r2SCAN gives Th5Ge4Se (Immm) a shear modulus G of 51 GPa and an elastic modulus of 128 GPa.
Boltzmann equation in the hybrid HSE06 gives AgZn2AlTe4 (I-42m) (temperature: 300) a mean phonon thermal conductivity at 300 K from Boltzmann transport with the HSE06 hybrid functional of 4.85 W m-1 K-1, a lowest principal lattice thermal conductivity (LTC) at 300 K from an HSE06 phonon BTE calculation of 4.66 W m-1 K-1, a highest-to-lowest directional ratio of lattice thermal conductivity κl at 300 K obtained by solving the BTE with HSE06 of 1.06, a HSE06-BTE average phonon linewidth normalized by frequency at 300 K of 1.31 % and a κC/(κP + κC) at 300 K (phonon BTE, HSE06) of 1.58 %.
r2SCAN+rVV10 predicts that BiIn2GaS6 (P21/m) has a volume of 23.3 Å³ per atom.
PBEsol gives the (201) Sr5Hg2 surface (C2/c) a WF of 2.68 eV.
r2SCAN predicts that CaPtGa4 (Cmcm) has a D_calc of 7.70 g cm⁻³, an energy relative to competing phases of 34 meV/atom, a cohesion energy of 3.80 eV atom⁻¹ and an electronic DOS g(EF) of 0.28 per eV per atom.
Boltzmann equation in r2SCAN+U predicts that Na4CuO3 (Cc) (remark: without scattering by spins) has a ratio of maximum to minimum directional lattice thermal conductivity at 300 K from the Boltzmann transport equation with r2SCAN+U of 1.23, a minimum over directions of the lattice thermal conductivity κl at 300 K from Boltzmann transport using r2SCAN with a Hubbard U correction of 1.04 W m-1 K-1, a κl,avg (300 K, phonon BTE, r2SCAN+U) of 1.16 W m-1 K-1 and a r2SCAN+U direction-averaged lattice thermal conductivity κL for 50 nm grains at 300 K of 1.1 W m-1 K-1.
r2SCAN predicts that Cs2MnFe(CN)6 (Fm-3m) has a net spin moment of 0.31 μ_B/atom.
Boltzmann equation in r2SCAN+rVV10 predicts that Mg2HgCdSe4 (I-42m) has a Wigner coherence term as a fraction of the total lattice thermal conductivity at 300 K (r2SCAN, Boltzmann transport) of 5.77 %, a max-to-min anisotropy ratio of the phonon thermal conductivity at 300 K from r²SCAN BTE calculations of 1.78, a lowest principal lattice thermal conductivity at 300 K from the phonon Boltzmann equation with r2SCAN force constants of 1.25 W m-1 K-1, an average phonon broadening relative to mode frequency at 300 K from the BTE with the r2SCAN functional of 2.54 %, an isotropic average of the lattice thermal conductivity tensor at 300 K (Boltzmann transport, r2SCAN meta-GGA) of 1.90 W m-1 K-1 and an average lattice thermal conductivity at 300 K for a grain size of 20 nm (r2SCAN+rVV10) of 0.917 W m-1 K-1.
r2SCAN+rVV10 gives SrCaTi2O6 (Cmcm) a net spin moment of 0.00 μ_B/atom.
r2SCAN gives ErMnSi (Pnma) an average interband ε2 from 800 to 2500 nm of 26.8, a volume-normalized absorption cross-section of a small spherical particle in water, averaged over λ = 700–1350 nm of 5.4 μm² per μm³ and a volume-normalized absorption cross-section of a small spherical particle in water, averaged over λ = 400–700 nm of 16.6 μm² per μm³.
r2SCAN gives HfTiSb (I4/mmm) a hyperbolic window width ΔE of 0.00 eV, a C* value in CIELAB colour space of 6, a lightness in CIE L*a*b* colour space of 76, a color coordinate a* of 0.00, a CIELAB b* of 6 and a lowest plasma energy Ep over electric-field directions of 2.34 eV.
Boltzmann equation in the hybrid HSE06, with La's mass set to 60 predicts that La2SnTe (C2/c) (temperature: 300, mass of: La, mass: 60.0) has a mean relative phonon linewidth at 300 K (BTE, HSE06, one element's mass changed) of 0.65 %, a Γ_4ph/Γ_total of heat-carrying modes (300 K, BTE, HSE06, modified mass for one element) of 7.6 % and a Λ50% of κL accumulation (300 K, BTE, HSE06, one element's mass changed) of 52.8 nm.